Computed values

| crystal | space group | functional | result |
|---|---|---|---|
| orthorhombic platinum diantimonide | Pnnm, #58 | DFT-r2SCAN | unscreened free-electron (Drude) plasma energy 2.89 eV; lowest principal unscreened plasma frequency 2.59 eV; ħω of the lowest plasmon 17.40 eV; solar absorptance of an opaque sample 48 %; luminous transmittance of a 10 nm thick film 14 %; width of the hyperbolic region 0.00 eV |
| Li2Cu5Si4O14 | P-1 | DFT-r2SCAN | bulk modulus B 80 GPa |
| cubic InDy3N | Pm-3m, #221 | DFT-r2SCAN | elastic modulus c11 198 GPa; elastic modulus c12 44.7 GPa; elastic modulus c44 68.5 GPa |
| tetragonal GaRuSc2 | P4/mmm, #123 | DFT-r2SCAN | formation energy per atom -0.71 eV atom⁻¹ |
| orthorhombic SnAg4Mg2 | Immm, #71 | DFT-r2SCAN | width of the hyperbolic region 0.00 eV; interband ε_2 averaged over 800–2500 nm 41 |
| monoclinic InZr3N | C2/m, #12 | DFT-r2SCAN | per-atom electron population of the occupied N(2p) states 4.0; centre of gravity of the occupied N 2p states with respect to the Fermi energy -5.00 eV |
| cubic ordered Mg0.25Hg0.75Se | P-43m, #215 | r2SCAN+rVV10 | bulk modulus B 52 GPa |
| orthorhombic Ga4Y2La | Immm, #71 | DFT-r2SCAN | width of the hyperbolic region 0.00 eV; interband ε_2 averaged over 800–2500 nm 25 |
| hexagonal Np3CsO9 | P6/mmm, #191 | r2SCAN shifted to the HSE06 gap | theoretical absorption threshold measured from the band-gap energy 0.02 eV; direct absorption edge (α = 10 μm⁻¹) 2.84 eV; direct absorption coefficient at 589 nm 0.00 per μm; photovoltaic efficiency limit of a 0.5 μm film from direct optical transitions 12.2 % |
| Sr2EuPtO6 | P21/c | DFT-r2SCAN | product of resistivity and electron mean free path along the least favourable axis 101 ×10⁻¹⁶ Ω m²; current spin polarization 100 % |
| tetragonal Sn3Cu4Ca2Ge | P-4m2, #115 | DFT-r2SCAN | width of the hyperbolic region 0.00 eV; interband ε_2 averaged over 800–2500 nm 28 |
| triclinic C16H15N3O3S | P-1, #2 | r2SCAN+rVV10 | formation energy per atom -0.10 eV atom⁻¹ |